Simulation summary

DFT (PBEsol) gives an adsorbed tin cluster of 6 atoms on single-layer MoTe2 (most favorable adsorption geometry found, cluster unreacted with the surface) (remark: the same calculation in r2SCAN+rVV10 missed its lab check; the program warned about an electronic state) a binding energy per atom relative to free atoms (positive = bound) of 2.98 eV.
r2SCAN meta-GGA predicts that an O atom (bonded to 4 In; 3.37 Å from the defect) at an O vacancy holding two H (charge 0; as two H on metals; the missing O was bonded to 3 In; nearest metals In at 2.0 Å, In at 2.1 Å, In at 2.2 Å, In at 3.3 Å and Zn at 3.3 Å) in a-InZnO (In:Zn = 5:1) (remark: such values missed their lab check; a learned potential made the glass) has a nuclear quadrupole coupling constant C_Q of ¹⁷O of 3.12 MHz and a η (EFG) of 0.61.
PBEsol on HSE06 geometries gives the (Si_Ga–C_O) defect complex in β-Ga2O3 (C2/m) (charge 0, spin 1/2, on the Ga site with 4 O at a mean 1.84 Å and the O site with 3 Ga at a mean 1.87 Å, about C1 symmetry, nucleus: C with 1 Si at 1.77 Å and 2 Ga at 1.89 to 1.94 Å, part of the defect and with the most spin) an A_iso(¹³C) of 65.7 MHz, a ¹³C anisotropic hyperfine parameter b (A∥ = a + 2b) of 65.3 MHz and a Voronoi spin population of the atom of 0.748 electrons.
RPBE gives sulfur solute at the Σ9 (114)[1-10] coincidence-site-lattice symmetric tilt boundary in bcc tungsten (1 solute atom per 0.85 nm²) (remark: only its sign in r2SCAN was checked against measurements) a free-surface minus interface segregation energy per solute atom (Rice-Wang, negative = embrittling), with the solute at its as-cleaved surface site of -2.01 eV.